Computed values

formula  space group  system  functional  result
Mn₂PtNi₅  Cmmm  +2% uniaxial strain along [100]  GGA-PBEsol  lattice constant a 7.307 Å; lattice constant b 7.142 Å; lattice constant c 3.534 Å; density 10.78 g/cm³; mean distance to the nearest neighbour 2.493 Å; shortest distance from Ni to its first shell of neighbours 2.473 Å
ZrHfGeN  R3m  on the lattice of ZrHfSiN  r²SCAN  density of states within about 0.2 eV of the Fermi level 0.378 states/eV per atom; mean Fermi velocity 6.483 10⁵ m/s